Computed values

- α-cristobalite SiO2(101) at a surface fluorine coverage of 4.9 nm⁻², Al atom (bonded to 3 Cl, and to F of the surface) of intact adsorbed AlCl3, θ = 0.61 nm⁻²: HSE06 ΔSCF on r2SCAN+rVV10 geometries (remark: its lab check passed, but had no case like this; its calibration, in a metal, may not carry over) Al 2p3/2 XPS peak position on a binding-energy scale zeroed at the adsorbate-free surface's vacuum level and calibrated with one measured line 81.54 eV
- amorphous InGaZnO4 (cooled at 270 K/ps), In atom (bonded to 6 O at 2.08 to 2.40 Å), defect-free, quenched sample 8: r²SCAN (remark: such values missed their lab check, which had only other elements; a learned potential made the glass) ¹¹⁵In C_Q 164 MHz, asymmetry parameter η of the electric field gradient tensor 0.54